r²SCAN+rVV10 gives a freestanding (100)-oriented film of rocksalt MgO (Fm-3m, 8 cation layers thick) (2×2 supercell, 2 HCl adsorbed on each surface per 35 Å² cell) (remark: not checked against measurements; sensitive to the arrangement of H) a mean bond distance of OH bridging 5 cations on the side with the lower vacuum level of 2.20 Å and a ⟨q_Bader⟩ for OH coordinated by 5 cations on the lower-E_vac surface of -0.93 e.